Relaxed structures from a DFT study of these cases:
- bis(cyclopentadienyl)nickel adsorbed on a full inhibitor layer of (dimethylamino)trimethylsilane (bound by SiMe3(NMe2) + H* → SiC3H9* + C2H7N; 0.7 per nm²) on methylated amorphous SiO2 (a model of SiOCH), with 2.8 Si-CH3 and 1.4 OH per nm²
- the reaction O-H* + NiCp2 → O-Ni(C5H5)* + CpH (NiCp2 = bis(cyclopentadienyl)nickel) at a full inhibitor layer of (dimethylamino)trimethylsilane (bound by SiMe3(NMe2) + H* → SiC3H9* + C2H7N; 0.7 per nm²) on methylated amorphous SiO2 (a model of SiOCH), with 2.8 Si-CH3 and 1.4 OH per nm²
- the reaction O-[C3H9Si]* + NiCp2 → O-Ni(C5H5)* + [C3H9Si]C5H5 (NiCp2 = bis(cyclopentadienyl)nickel) at a full inhibitor layer of (dimethylamino)trimethylsilane (bound by SiMe3(NMe2) + H* → SiC3H9* + C2H7N; 0.7 per nm²) on methylated amorphous SiO2 (a model of SiOCH), with 2.8 Si-CH3 and 1.4 OH per nm²

They can include metastable forms and reference structures, such as a clean host or a free molecule. Learned potentials proposed many of the starting structures, and made any amorphous part.

A slab (C17H38NiO56Si30), relaxed in r2SCAN+rVV10 with the first 34 atoms held:
142
Lattice="12.0481 0 0 -0.1842 12.0409 0 0 0 27.5" pbc="T T F"
H 6.495 8.504 6
H 1.397 2.37 6.221
H 5.891 4.253 6.189
H 11.44 11.547 6.235
O 0.269 11.591 6.618
O 0.771 2.226 6.933
O 8.161 3.645 7.092
H 10.633 4.226 7.212
Si 6.606 3.958 7.436
Si 6.571 8.685 7.449
Si 0.771 0.764 7.654
O 7.192 10.182 7.743
H 2.94 4.14 7.884
Si 9.444 3.98 8.027
O 5.941 2.668 8.148
O 7.549 7.546 8.092
O 5.076 8.57 8.086
O 2.237 0.405 8.21
O 6.488 5.182 8.481
O 9.145 0.083 8.704
O 11.695 0.874 8.784
O 9.067 5.368 8.81
O 3.884 10.753 8.875
O 9.703 2.679 8.951
Si 7.654 6.183 8.968
Si 7.948 10.878 9
Si 3.326 0.06 9.347
Si 10.2 1.178 9.301
Si 4.285 9.267 9.312
O 8.806 9.659 9.647
O 2.968 8.441 9.835
O 6.863 11.426 10.101
O 5.329 9.28 10.562
O 2.308 11.819 10.685
Si 3.014 4.298 9.33
O 3.009 5.893 9.465
O 4.473 1.164 9.661
Si 5.367 2.514 9.672
O 4.383 3.746 9.989
O 1.801 3.603 10.152
O 7.307 6.459 10.518
Si 2.846 7.023 10.576
O 6.526 2.624 10.823
O 10.319 1.085 10.901
Si 9.201 9.483 11.214
O 1.403 6.798 11.285
O 11.719 3.259 11.529
O 10.676 10.032 11.485
O 4.131 7.029 11.582
Si 1.288 3.316 11.664
O 9.018 7.968 11.72
Si 7.094 11.469 11.712
Si 10.458 2.331 11.926
O 9.032 3.161 11.86
Si 4.965 8.397 11.914
Si 7.58 2.409 12.043
Si 7.675 7.089 11.952
Si 2 0.299 12.13
O 7.938 0.845 12.062
O 8.165 10.343 12.098
O 1.966 1.934 12.212
O 0.31 11.84 12.324
O 6.403 7.956 12.515
O 1.666 4.579 12.645
Si 1.146 6.128 12.745
O 5.859 11.278 12.739
Si 11.423 10.623 12.79
O 3.969 9.247 12.86
O 8.008 5.966 13.042
O 11.682 6.152 13.344
O 0.273 9.37 13.287
O 2.733 11.62 13.261
O 10.741 1.829 13.411
O 7.087 2.737 13.557
O 1.919 7.173 13.741
H 9.243 3.869 13.791
Si 3.35 10.281 13.949
O 10.397 11.248 13.887
Si 1.13 8.488 14.339
Si 5.968 11.233 14.4
Si 10.377 0.721 14.546
H 7.108 9.107 14.533
Si 8.502 5.775 14.582
O 9.173 4.286 14.659
H 8.278 10.395 14.79
O 8.796 0.986 14.857
Si 7.408 1.835 14.919
Si 11.301 6.492 14.928
O 2.265 9.5 14.884
O 4.535 10.7 14.938
O 6.246 0.7 14.961
O 9.709 6.814 14.974
C 7.262 10.077 15.008
H 6.225 5.472 15.419
O 0.053 7.871 15.383
H 11.523 4.159 15.677
C 7.093 6.055 15.728
H 6.816 7.111 15.704
O 11.324 0.951 15.78
C 11.871 5.13 16.026
H 0.916 5.12 16.053
H 7.142 9.946 16.087
H 10.687 9.95 16.254
C 7.254 2.75 16.508
H 6.341 3.345 16.543
H 8.106 3.395 16.706
H 1.104 1.929 16.766
H 7.338 5.797 16.76
H 3.87 0.718 16.889
H 11.522 5.277 17.051
H 2.452 11.517 17.076
C 10.643 10.424 17.223
H 8.574 11.313 17.222
H 7.189 1.997 17.299
Ni 11.386 0.387 17.539
H 10.755 2.733 17.521
C 3.307 11.989 17.566
C 9.502 11.149 17.747
H 4.09 11.232 17.652
C 0.733 1.855 17.778
H 0.597 9.982 18.073
C 11.496 2.297 18.179
C 11.678 10.447 18.176
H 2.307 2.818 18.736
C 1.659 1.949 18.959
C 9.86 11.66 18.992
Si 3.034 0.645 19.227
C 11.237 11.302 19.229
H 4.834 2.365 19.281
H 9.445 0.252 19.627
C 11.543 2.534 19.619
C 4.483 1.583 19.96
H 1.745 10.568 20.021
C 0.749 2.341 20.076
H 11.803 11.595 20.099
H 5.324 0.911 20.151
H 10.691 2.833 20.215
C 2.406 11.327 20.44
H 3.328 10.822 20.741
H 4.223 2.06 20.909
H 1.067 2.451 21.105
H 1.941 11.721 21.347

A slab (C9H24NiO56Si29, net moment 2 μB), relaxed in r2SCAN+rVV10 with the first 34 atoms held:
119
Lattice="12.0481 0 0 -0.1842 12.0409 0 0 0 27.5" pbc="T T F"
H 6.495 8.504 6
H 1.397 2.37 6.221
H 5.891 4.253 6.189
H 11.44 11.547 6.235
O 0.269 11.591 6.618
O 0.771 2.226 6.933
O 8.161 3.645 7.092
H 10.633 4.226 7.212
Si 6.606 3.958 7.436
Si 6.571 8.685 7.449
Si 0.771 0.764 7.654
O 7.192 10.182 7.743
H 2.94 4.14 7.884
Si 9.444 3.98 8.027
O 5.941 2.668 8.148
O 7.549 7.546 8.092
O 5.076 8.57 8.086
O 2.237 0.405 8.21
O 6.488 5.182 8.481
O 9.145 0.083 8.704
O 11.695 0.874 8.784
O 9.067 5.368 8.81
O 3.884 10.753 8.875
O 9.703 2.679 8.951
Si 7.654 6.183 8.968
Si 7.948 10.878 9
Si 3.326 0.06 9.347
Si 10.2 1.178 9.301
Si 4.285 9.267 9.312
O 8.806 9.659 9.647
O 2.968 8.441 9.835
O 6.863 11.426 10.101
O 5.329 9.28 10.562
O 2.308 11.819 10.685
Si 3.02 4.3 9.333
O 3.009 5.895 9.472
O 4.471 1.166 9.663
Si 5.371 2.514 9.673
O 4.391 3.749 9.988
O 1.813 3.604 10.165
O 7.297 6.466 10.512
Si 2.847 7.025 10.585
O 6.531 2.62 10.824
O 10.325 1.085 10.902
Si 9.202 9.478 11.212
O 1.409 6.792 11.304
O 11.729 3.259 11.532
O 10.681 10.023 11.475
O 4.134 7.034 11.587
Si 1.297 3.319 11.675
O 9.019 7.962 11.716
Si 7.096 11.467 11.715
Si 10.466 2.333 11.924
O 9.042 3.159 11.853
Si 7.672 7.088 11.947
Si 4.972 8.401 11.918
Si 7.588 2.411 12.045
Si 1.997 0.297 12.126
O 7.939 0.843 12.069
O 8.172 10.343 12.095
O 1.974 1.934 12.227
O 0.305 11.848 12.32
O 6.41 7.964 12.517
O 1.673 4.576 12.666
O 5.863 11.267 12.742
Si 1.149 6.128 12.769
Si 11.427 10.618 12.779
O 3.983 9.246 12.875
O 7.988 5.947 13.021
O 2.732 11.612 13.249
O 0.297 9.379 13.268
O 10.756 1.832 13.412
O 11.688 6.136 13.373
O 7.111 2.754 13.558
H 9.255 3.891 13.788
O 1.919 7.178 13.761
O 10.391 11.247 13.864
Si 3.355 10.282 13.953
Si 1.127 8.501 14.346
Si 5.976 11.243 14.406
Si 10.38 0.708 14.528
Si 8.486 5.787 14.564
O 9.194 4.315 14.653
H 7.078 9.103 14.67
H 8.278 10.387 14.739
O 6.263 0.719 14.932
O 8.826 1.016 14.882
H 3.389 1.359 14.869
Si 7.423 1.854 14.928
Si 11.259 6.531 14.934
O 9.67 6.863 14.918
O 2.268 9.509 14.888
O 4.525 10.74 14.945
C 7.271 10.11 15.041
H 6.233 5.416 15.434
O 0.03 7.899 15.371
H 2.253 3.7 15.5
H 11.553 4.215 15.741
C 7.077 6.048 15.711
H 6.751 7.089 15.651
O 11.336 0.847 15.787
C 2.956 1.613 15.822
C 11.749 5.215 16.125
H 7.223 10.093 16.133
C 2.363 2.857 16.164
Ni 0.902 1.324 16.343
H 0.764 5.315 16.355
C 7.239 2.766 16.508
H 6.294 3.308 16.547
H 8.059 3.451 16.704
H 7.342 5.842 16.749
C 2.856 0.75 16.946
H 3.011 11.767 16.983
H 11.199 5.331 17.062
H 7.216 2.013 17.3
C 1.901 2.768 17.508
C 2.209 1.466 17.992
H 1.372 3.536 18.05
H 1.961 1.078 18.968
